Calculated properties

| Crystal | Case | Functional | Remark | A_iso(²⁹Si) [MHz] | b(²⁹Si) (A∥ = a + 2b) [MHz] |
|---|---|---|---|---|---|
| Si | interstitial oxygen atom adjacent to an interstitial nitrogen atom, charge 0, spin 1/2, about Cs symmetry, nucleus: Si with 1 O at 1.64 Å, 1 N at 1.74 Å and 2 Si at 2.32 to 2.33 Å, 2.94 Å from the atom with the most spin | r2SCAN on HSE06 geometries | this charge is never the stable one; the isotropic part lacks core polarization | -33.0 | -2.05 |